## a-SiO<sub>2</sub> with 4.1 surface OH sites per nm², band of the Hf-O stretch of O bonded to C and Hf (mixed with the O-C stretch of CH3 bonded to O; one mode per cell) at the reacting site after the step O-H* + O-Hf(OMe)3* → (O)2Hf(OMe)2* + MeOH (earlier: Hf(OMe)4 monomer binds at O-H and loses OMe as MeOH), in-plane cell area of 1.5 nm²
DFT-PBEsol results
remark: not checked against measurements; one small patch, and a learned potential made the glass; the product may have lower forms
infrared band strength per cell for out-of-plane polarisation: 40 km/mol